Simulation summary

PdPt<sub>3</sub>Te<sub>4</sub> in C2/m, no. 12; SOGGA; density of states N(E) averaged over approximately E<sub>F</sub> ± 0.2 eV 0.534 states/eV per atom
ZnPdNiIn in F-43m, no. 216; DFT-r2SCAN; formation energy from the elements -0.32 eV per atom
ScTiCuGa in P4mm, no. 99; DFT-HSE06; Θ<sub>D</sub> (elastic) 378.9 K
Rb<sub>2</sub>PbI<sub>4</sub> in C2/m, no. 12; MACE-MPA-0 (machine-learned potential); cell volume per atom 48.4 Å³ per atom
ordered Zn<sub>0.75</sub>Cd<sub>0.25</sub>S in P-43m, no. 215; r2SCAN+D3(BJ)-ATM; cell volume per atom 20.7 Å³ per atom
Rb3BiF6 in R3; DFT (LDA); average electron effective mass 1.91 m₀
BeHgGeS<sub>4</sub> in I-4, no. 82; SevenNet-0 (machine-learned potential); lowest optical-branch frequency at the BZ center (negative for an imaginary mode) 53.09 1/cm
ZrV<sub>4</sub>W in F-43m, no. 216, 3 GPa; SevenNet-l3i5 (machine-learned potential); lowest optical-branch frequency at the BZ center (negative for an imaginary mode) 64.80 1/cm
BiGaF<sub>6</sub> in R-3, no. 148; DFT (LDA); directionally averaged hole effective mass (harmonic mean) 2.453 m₀
cubic NbC, +2% (110) biaxial strain, out-of-plane dimension fixed; DFT-r2SCAN (remark: doubtful); electron-phonon coupling strength λ 1.363; electron MFP at 300 K 2.167 nm [lab value: unstrained NbC (Fm-3m): electron–phonon coupling constant = 0.72]
fcc Cu; DFT-r2SCAN; density of states N(E) averaged over approximately E<sub>F</sub> ± 0.2 eV 0.285 states/eV per atom; average electron speed at the Fermi level 11.41 10⁵ m/s; Drude ħω_p (rms average over x, y and z) 9.262 eV; (ρλ)_avg over directions 6.579 10⁻¹⁶ Ω m² [lab value: plasma energy = 8.88 eV (Drude fit to measured dielectric function)]
TlMgBiBr6 in P312; DFT-PBEsol; directionally averaged hole effective mass (harmonic mean) 1.865 m₀; Hill-averaged shear modulus G<sub>H</sub> 6.06 GPa; E<sub>Hill</sub> 16.20 GPa; elastic stiffness coefficient c<sub>11</sub> 32.86 GPa; elastic stiffness coefficient c<sub>12</sub> 19.06 GPa
CsK<sub>3</sub>AuCl<sub>3</sub> in Pm-3m, no. 221, -3% equibiaxial strain in (111); DFT (LDA); E<sub>strain</sub> 4.014 meV atom⁻¹; average in-plane stress (σ<sub>xx</sub> + σ<sub>yy</sub>)/2 (tensile > 0) -0.631 GPa
defect chalcopyrite CdAl<sub>2</sub>Te<sub>4</sub>; DFT-PBEsol; lowest optical-branch frequency at the BZ center (negative for an imaginary mode) 50.99 1/cm; mean electronic dielectric constant ε<sub>∞</sub> 8.432; long-wavelength index of refraction (isotropic average) 2.904; optical birefringence (extraordinary minus ordinary) -0.004
CaAg<sub>2</sub>SiSe<sub>4</sub> in I222, no. 23; r2SCAN+D3(BJ); formation energy from the elements -0.80 eV per atom
Ga<sub>2</sub>Al<sub>2</sub>Te<sub>5</sub>Se in P1, no. 1; DFT-r2SCAN; cell volume per atom 31.6 Å³ per atom
PbCd4Te4Se in Imm2; DFT-r2SCAN; formation energy from the elements -0.53 eV per atom
scheelite-type CaWO<sub>4</sub>, -2% strain applied along the [001] axis; DFT-PBEsol; lowest optical-branch frequency at the BZ center (negative for an imaginary mode) 80.87 1/cm; mean electronic dielectric constant ε<sub>∞</sub> 3.974; long-wavelength index of refraction (isotropic average) 1.994; optical birefringence (extraordinary minus ordinary) 0.017 [lab value: unstrained CaWO4 (scheelite, I41/a): electronic permittivity = 3.75 (along c), refractive index = 1.918 (at 589 nm), size of the birefringence = 0.016 (at 589 nm, natural)]
alpha-V2O5 in Pmmn, +3% biaxial strain in the (100) plane, other dimensions held; r2SCAN+D3(BJ); theoretical band gap 2.22 eV [lab value: unstrained V2O5 (Pmmn): band gap = 2.24 eV (single crystal, semiconducting state)]
Nb<sub>10</sub>SnPb in C2/m, no. 12, -2.25% strain applied along the [100] axis; DFT-HSE06; density of states N(E) averaged over approximately E<sub>F</sub> ± 0.4 eV 0.632 states/eV per atom; E<sub>strain</sub> 4.143 meV atom⁻¹; applied uniaxial stress (σ > 0 for tension) -3.025 GPa
BaMnRhP₂ in I-4m2, No. 119; DFT-PBEsol; elastic stiffness coefficient c<sub>33</sub> 109.3 GPa; elastic stiffness coefficient c<sub>44</sub> 46.11 GPa; ν<sub>VRH</sub> 0.257; polycrystalline longitudinal sound velocity 5.109 km s⁻¹; polycrystalline transverse sound velocity 2.920 km s⁻¹; Θ<sub>D</sub> (elastic) 365.2 K
CsAlS<sub>2</sub> in C2/c, no. 15, +0.8% strain applied along the [010] axis; DFT-r2SCAN (remark: without LO-TO splitting); highest-frequency Γ mode without LO–TO splitting 525 1/cm
Al<sub>2</sub>NP in P3m1, no. 156, 3 GPa; DFT (LDA); cell volume per atom 14.4 Å³ per atom
HfTaV<sub>2</sub>C<sub>4</sub> in Cmmm, no. 65; DFT-PBEsol; density of states N(E) averaged over approximately E<sub>F</sub> ± 0.2 eV 0.486 states/eV per atom; Hill-averaged shear modulus G<sub>H</sub> 210.0 GPa; E<sub>Hill</sub> 509.8 GPa; ν<sub>VRH</sub> 0.214; polycrystalline longitudinal sound velocity 7.491 km s⁻¹; polycrystalline transverse sound velocity 4.519 km s⁻¹